Simulation summary

r2SCAN meta-GGA predicts that tetragonal Th₂PoTe (P4/mmm) has a calculated density of 11.14 g/cm^3 and a cohesion energy of 5.15 eV/atom.